First-principles data

compound	space group	case	method	result
cubic Pd1 Sn1 Ti6	Pm-3	neutral V(Sn), 32-atom supercell, elemental reference states	DFT (PBEsol)	defect formation enthalpy ΔH_f 4.10 eV
monoclinic Mo2 S1 Se1 Te2	Cm	two-dimensional crystal, 4L	rVV10	m_h* (harmonic average over directions) 1.595 m₀